{"formula": "ordered Ga₀.₅Al₁.₅NAs", "sg": "Cm", "case": "-0.5% (010) biaxial strain", "xc": "r²SCAN", "average volume per atom [Å^3/atom]": 15.6}
{"formula": "iridium selenide (Ir₃Se₄)", "sg": "R-3m", "xc": "rev-vdW-DF2", "average volume per atom [Å^3/atom]": 20.1}